First-principles data

Crystal	Space group	Case	Functional	Lowest zone-centre optic mode frequency (negative when imaginary) [1/cm]
ZrTiPd2Sn2	P-4m2	at 4 GPa	r²SCAN	105.1